Sr2ZnWO6 (P21/c), +0.75% uniaxial strain along [010] by DFT-PBEsol -> strain energy Es 0.293 meV per atom, axial stress under uniaxial loading (tensile positive) 1.110 GPa